Simulation summary

When trisilylamine adsorbed on bare bixbyite Y2O3(111) (coverage 0.52 per nm², reacted: split into Si2NH6 (on Y) and SiH3 (on O), 1 Si-N bond opened) is calculated with RPBE-D3//r2SCAN+rVV10 (remark: not checked against measurements; other products may be lower), the reactive adsorption energy relative to the gas-phase molecule (negative = exothermic) is -2.27 eV.

When the HCOOH + bare wurtzite ZnO(10-10) system (coverage 0.75 per nm², reacted: split into CHO2 (on Zn) and H (on O), 1 O-H bond opened) is calculated with rev-vdW-DF2//r2SCAN+rVV10 (remark: other products may be lower), the reactive adsorption energy relative to the gas-phase molecule (negative = exothermic) is -2.10 eV.

When SiH(NMe2)3 adsorbed on bare GaN(10-10) (coverage 1.01 per nm², reacted: split into SiC4H13N2 (on Ga and N) and C2H6N (on Ga), 1 Si-N bond opened) is calculated with ωB97M-V//r2SCAN+rVV10 (remark: not checked against measurements; other products may be lower), the reactive adsorption energy relative to the gas-phase molecule (negative = exothermic) is -3.73 eV.

We ran ωB97M-V//r2SCAN+rVV10 on CF2 adsorbed on fluorinated anatase TiO2(001) with 4.7 terminal F per nm² (coverage 0.78 per nm², reacted: split into CF (on O and Ti) and F (on Ti), 1 C-F bond opened) (remark: not checked against measurements; the real surface's reconstruction is left out; other products may be lower) and found that its reactive adsorption energy relative to the gas-phase molecule (negative = exothermic) is -2.02 eV.

We ran r2SCAN+rVV10 on H2O2 on p(2×1)-O/W(110), 0.5 ML O in threefold hollows (coverage 0.88 per nm², reacted: split into 2 × OH (on W), 1 O-O bond opened) (remark: not checked against measurements; other products may be lower) and found that its reactive adsorption energy relative to the gas-phase molecule (negative = exothermic) is -6.17 eV.

We ran r2SCAN+rVV10 on Zr(NMe2)4 adsorbed on hydroxylated monoclinic HfO2(001), with 7.6 bridging OH per nm² (coverage 0.95 per nm², reacted: ZrC8H26N4 (with H2 from the surface, on O)) (remark: not checked against measurements; other products may be lower) and found that its reactive adsorption energy relative to the gas-phase molecule (negative = exothermic) is -3.03 eV.

When InMe3 adsorbed on AlN(0001), with three F for every four top Al atoms (coverage 1.00 per nm², reacted: split into InC2H6 (on Al and F) and CH3 (on Al), 1 In-C bond opened) is calculated with HSE06-D3//r2SCAN+rVV10 (remark: not checked against measurements; the slab has an unscreened polarization field; other products may be lower), the reactive adsorption energy relative to the gas-phase molecule (negative = exothermic) is -3.54 eV.

We ran rev-vdW-DF2//r2SCAN+rVV10 on HBr adsorbed on a β-Si3N4(10-10) surface terminated with 4.5 NH2 nm⁻² and 4.5 NH nm⁻² (coverage 0.76 per nm², reacted: split into Br (unbound) and H (on N), 1 Br-H bond opened) (remark: not checked against measurements; other products may be lower) and found that its reactive adsorption energy relative to the gas-phase molecule (negative = exothermic) is -1.68 eV.